Calculations on the dissociation of adsorbed CH3C(C)C(C)CH into adsorbed CH2C(C)C(C)CH and H on Ru(10-11) with optB88-vdW//rev-vdW-DF2 (remark: the same calculation in rev-vdW-DF2 missed its lab check) yield an intrinsic activation energy of the surface step, from the adsorbed reactant of 0.62 eV.
Calculations on Cu (Fm-3m) (in shear on (001) along [110], other stresses relaxed) with DFT-r2SCAN yield a minimum eigenvalue of the acoustic tensor at 10.5% shear strain of 6.9 GPa and a minimum eigenvalue of the acoustic tensor at 14% shear strain of -1.5 GPa.
With DFT-PBEsol, we obtain for Mn replacing Ti in rocksalt titanium carbide (remark: not checked against measurements) a triply degenerate eigenvalue of the elastic dipole tensor (> 0 for dilatation of the crystal) of -5.5 eV.
With scalar-relativistic Hartree-Fock, we obtain for a neutral Ti atom interacting with a neutral Ta atom in vacuum (state: lowest found, energy reference: free atoms) (remark: not checked against measurements) a pair interaction energy at an interatomic distance of 0.3 Å of 9013.5 eV, a pair interaction energy at an interatomic distance of 0.35 Å of 6005.7 eV, a pair interaction energy at an interatomic distance of 0.4 Å of 4097.3 eV, a pair interaction energy at an interatomic distance of 0.45 Å of 2852.9 eV, a pair interaction energy at an interatomic distance of 0.5 Å of 2038.7 eV and a pair interaction energy at an interatomic distance of 0.6 Å of 1113.1 eV.
With PBE0-D3(BJ)//ωB97X-D3(BJ), we obtain for the gas-phase protolysis AlF3 + H2O2 → Al(OOH)F2 + HF a 298 K reaction enthalpy of 26.6 kJ/mol.
Calculations on a Zn atom (bonded to 4 O; 3.28 Å from the defect) at interstitial H (charge +1; as a hydroxyl; nearest metals Ga at 2.4 Å, Ga at 2.5 Å, In at 2.5 Å, In at 2.6 Å and Zn at 3.3 Å) in amorphous-phase InGaZnO4 with HSE06 on r²SCAN geometries (remark: such values missed their lab check; a learned potential made the glass) yield a nuclear quadrupole coupling constant C_Q of ⁶⁷Zn of -21.3 MHz.
Calculations on I in place of one W atom 3.1 Å below the W(100) surface with RPBE on rescaled rev-vdW-DF2 geometries (remark: the same calculation in rev-vdW-DF2 missed its lab check on pure metals) yield an I-for-W substitutional energy with μ(I) = E(HI, gas) − ½E(H2, gas) and μ(W) = E(solid W) per atom of 5.32 eV and a segregation energy ΔE_seg referenced to a like site 4.6 Å beneath the surface (negative values favour this site) of -0.59 eV.
With rev-vdW-DF2, we obtain for CN adsorbed on Al-terminated γ-TiAl(110) a shortest C-Al distance (adsorbate C, surface Al) of 1.89 Å, a shortest C-Ti distance (adsorbate C, surface Ti) of 2.29 Å, a shortest N-Al distance (adsorbate N, surface Al) of 1.84 Å, a shortest N-Ti distance (adsorbate N, surface Ti) of 2.27 Å and a C–N bond distance in the adsorbate of 1.26 Å.
Calculations on the reaction OH* + tBuCOOH → O2CtBu* + H2O (tBuCOOH = pivalic acid) on OH-terminated amorphous Al2O3 (7.2 OH nm⁻²) (1.11 nm² periodic slab, gas held at 10 Pa) with transition-state theory on rev-vdW-DF2//r²SCAN+rVV10 (remark: this method missed its lab check on sticking probabilities; includes a surface proton's move; one patch of a glass that a learned potential made; other bonds change too; the slab has a lower form; with estimated vibrations) yield a log10 of the net rate per site in s⁻¹ at 150 °C, ignoring competing reactions of 1.6, a log10 of the net rate per site in s⁻¹ at 250 °C, ignoring competing reactions of 3.3, a log10 of the net rate per site in s⁻¹ at 350 °C, ignoring competing reactions of 3.1 and a log10 of the net rate per site in s⁻¹ at 450 °C, ignoring competing reactions of 2.9.
Calculations on the etch step (*N)2SiF2 + HF(g) + iPrOH(g) → (*N)SiF3 + *NH + CH3(CH(CH3)(OH))(g) (HF breaking the Si-N back bond, with iPrOH as the proton's relay; once the site has reacted with 1 HF; the site also has a dative bond to *NH2) on β-Si3N4(0001) with a mixed termination of 6.0 NH2 nm⁻² and 6.0 NH nm⁻² (periodic slab with a lateral area of 1.50 nm²) with HSE06-D3(BJ)//r²SCAN+rVV10 (remark: r2SCAN+rVV10 missed its lab check on barriers; a lower path may exist) yield a transition-state energy relative to the separated reactants of -0.09 eV and a backward barrier from the surface-bound products of 0.96 eV.
With DFT-HSE06, we obtain for an interstitial Zn atom in ordered In0.125Al0.875N (Cm) (ordered alloy) (remark: a further charge may be stable; a lower state may be missing; this method missed its lab check) a highest thermodynamically stable charge state of 2 e and a q_min (lowest stable charge state) of 0.00 e.
With transition-state theory with Eckart tunneling on PW6B95-D3(BJ)//ωB97X-D3(BJ), we obtain for the gas-phase ligand exchange Ru(MeCp)2 + AlH3 → RuH(MeCp) + AlH2(MeCp) (remark: not checked against measurements; in ωB97M-V at 300 °C it's limited by the products' separation, so only an upper bound) a log10(k∞/cm³ molecule⁻¹ s⁻¹) at 100 °C of -42.9, a log10(k∞/cm³ molecule⁻¹ s⁻¹) at 200 °C of -35.0, a log10(k∞/cm³ molecule⁻¹ s⁻¹) at 300 °C of -29.8 and a log10(k∞/cm³ molecule⁻¹ s⁻¹) at 400 °C of -26.1.